Simulation summary

compound; symmetry; case; method; remark; result
PbBa3Po3Te; #221; -; HSE06 hybrid DFT; without spin-orbit coupling; calculated energy band gap 1.46 eV
Cs8Na2Pb2N3S6; #2; -; r2SCAN meta-GGA; -; calculated minimum vertical gap between the valence and conduction bands 1.32 eV
Ga4O5; #15; -; r2SCAN meta-GGA; -; mean atomic volume 11.9 A^3/atom
CoSrO2F; #44; -; r2SCAN+U; -; "volumetric mass density 5.17 g/cm3; signed distance to the hull of all other phases (positive above) 37 meV/atom"
Ga2Zn11O14; #10; ISPIN = 1; r2SCAN+U; -; volumetric mass density 5.79 g/cm3
MoSnBaO6; #2; ISPIN = 1; r2SCAN meta-GGA; -; calculated energy band gap 2.03 eV
Zn2Sr3O5; #68; -; r2SCAN meta-GGA; -; "volumetric mass density 5.11 g/cm3; cohesion energy 4.67 eV atom⁻¹"
TiZr2NaSe6; #162; double counting: fixed, bands: pbesol, kelvin: 600; PBEsol+DMFT at 600 K with a fixed double counting; -; proportion of states on the magnetic ions at the poorer edge of the DMFT band gap, defined as 0 if the gap is absent or set by a broad band 0.00 %
ScTeI7; #148; -; r2SCAN+rVV10; -; formation enthalpy -0.71 eV atom⁻¹
Ge3N4; I-43d; -; r2SCAN meta-GGA; -; optical dielectric constant calculated with r2SCAN 5.31
Pd11Ni3Sb2; #12; (10-2) slab; r2SCAN meta-GGA; -; electron work function 4.78 eV
SnAlNi3; #166; -; r2SCAN meta-GGA; -; "volumetric mass density 8.33 g/cm3; signed distance to the hull of all other phases (positive above) 108 meV/atom; cohesion energy 4.46 eV atom⁻¹; electronic density of states at the Fermi level N(EF) 0.50 per eV per atom"
Ni4Co5MgY2; #8; -; PBEsol+DMFT at 600 K with a fixed double counting, paramagnetic; -; "calculated paramagnetic-phase band gap from dynamical mean-field theory 0.0 eV; DMFT mass enhancement 1.98; Sommerfeld constant per formula unit calculated within DMFT 96.8 mJ/(mol K²); largest single-axis instantaneous local moment from dynamical mean-field theory 1.57 Bohr magnetons; largest long-lived local moment of the paramagnet along a single axis from dynamical mean-field theory 0.71 Bohr magnetons"
IrGd2O5; #4; -; r2SCAN meta-GGA; -; formation enthalpy -2.61 eV atom⁻¹
Cs4NaPbNS3; P-1; -; r2SCAN meta-GGA; -; "volumetric mass density 3.96 g/cm3; signed distance to the hull of all other phases (positive above) 37 meV/atom; cohesion energy 3.03 eV atom⁻¹"
WCs4S5; #11; -; r2SCAN meta-GGA; -; formation enthalpy -1.20 eV atom⁻¹
InRhVO6; P-1; -; r2SCAN meta-GGA; the magnetic order is undecided; net magnetic moment μ 0.00 μB per atom
VLa6N; #129; -; r2SCAN meta-GGA; -; mean atomic volume 31.1 A^3/atom
Mo2ZrN4; #60; -; r2SCAN meta-GGA; -; formation enthalpy -1.13 eV atom⁻¹
Mn2Cr3; #113; -; r2SCAN+rVV10; -; "volumetric mass density 6.31 g/cm3; signed distance to the hull of all other phases (positive above) 148 meV/atom; cohesion energy 3.49 eV atom⁻¹; electronic density of states at the Fermi level N(EF) 0.43 per eV per atom"
Hf2CoLaN4; #12; -; r2SCAN meta-GGA; the magnetic order is undecided; "maximum local magnetic moment 1.75 Bohr magnetons; saturation magnetisation μ_0M_s 0.00 T; magnitude of the spin polarization at the Fermi level 0.00 %; energy by which FM order is favored over the best competing order -1 meV per magnetic atom"
CdCuAgGeSe4; #82; -; r2SCAN+rVV10; -; net magnetic moment μ 0.00 μB per atom
AuMnTiP; #11; -; r2SCAN+rVV10; -; "volumetric mass density 9.70 g/cm3; signed distance to the hull of all other phases (positive above) 62 meV/atom; cohesion energy 4.73 eV atom⁻¹; electronic density of states at the Fermi level N(EF) 0.29 per eV per atom"
Mo2SrO7; #36; -; r2SCAN meta-GGA; -; mean atomic volume 13.5 A^3/atom
Ni2BaCl6; #227; -; r2SCAN+U; -; "volumetric mass density 3.40 g/cm3; signed distance to the hull of all other phases (positive above) 253 meV/atom"
HfIrSiTe6; P3m1; no spin; r2SCAN+rVV10; -; "volumetric mass density 7.86 g/cm3; cohesion energy 4.19 eV atom⁻¹; electronic density of states at the Fermi level N(EF) 0.394 per eV per atom"
ZnMgCa2As2Cl2; #156; light: 450, lifetime: 1, gap: G0W0, bands: semilocal; G0W0 from r2SCAN, with r2SCAN's spin-orbit correction; -; calculated cell absorber Eg 2.60 eV
MgBeH4; Pnma; -; r2SCAN meta-GGA; -; "decomposition energy per H2 released 0.28 eV per molecule; mass of H2 liberated in step 1 per unit mass of starting material 5.40 %"
Sr4S3; #166; -; r2SCAN meta-GGA; -; net magnetic moment μ 0.01 μB per atom
MoMn2O6; #136; -; r2SCAN+U; -; net magnetic moment μ 0.00 μB per atom
In4YLa; #44; -; r2SCAN meta-GGA; -; "volumetric mass density 7.02 g/cm3; signed distance to the hull of all other phases (positive above) 25 meV/atom; cohesion energy 3.55 eV atom⁻¹; electronic density of states at the Fermi level N(EF) 0.54 per eV per atom"
Ga6B5; #1; -; the learned potential PET-MAD, at its own relaxed structure and not DFT's; -; "volume V after geometry optimisation with a machine-learned force field 14.30 A^3/atom; ML-potential energy of formation for structures optimised with the same potential 0.220 eV atom⁻¹; machine-learned force field energy above the hull of competing phases at MLFF-optimised geometries 220 meV/atom"